Si2N2O (space group Cmc21), Co on Si's site, net spin 4 μB at charge -1 and 3 μB at charge -2 by HISS (remark: this method missed its lab check) -> E(−1/−2) - E_VBM 3.76 eV, E_CBM - E(−1/−2) 3.67 eV